Calculated properties

| compound | symmetry | method | result |
|---|---|---|---|
| Zr2TiAs2 | P4/mbm, tetragonal | r²SCAN | nearest neighbours (Ti–As) 2.68 Å; nearest neighbours (Zr–As) 2.68 Å |
| Ti2Fe | I4/mmm, tetragonal | r²SCAN | nearest neighbours (Ti–Fe) 2.57 Å |
| Fe3Ni4 | Immm, orthorhombic | r²SCAN | nearest neighbours (Fe–Ni) 2.47 Å |
| Sr3Sn2Ge2 | Immm, orthorhombic | r²SCAN | nearest neighbours (Ge–Ge) 2.56 Å; nearest neighbours (Sn–Ge) 2.74 Å; nearest neighbours (Sr–Ge) 3.33 Å |
| VMnRu | I4mm | r²SCAN | nearest neighbours (V–Ru) 2.52 Å; nearest neighbours (V–Mn) 2.63 Å |
| AgCu3F6 | C2/m, monoclinic | r²SCAN | nearest neighbours (Cu–F) 1.94 Å; nearest neighbours (Ag–F) 2.44 Å |
| Zr5Pb3P | P6_3/mcm, hexagonal | r²SCAN | nearest neighbours (Zr–P) 2.62 Å; nearest neighbours (Zr–Zr) 3.02 Å; nearest neighbours (Zr–Pb) 3.03 Å |
| FrCl4 | P21/c | r²SCAN+rVV10 | nearest neighbours (Cl–Cl) 2.10 Å; nearest neighbours (Fr–Cl) 3.48 Å |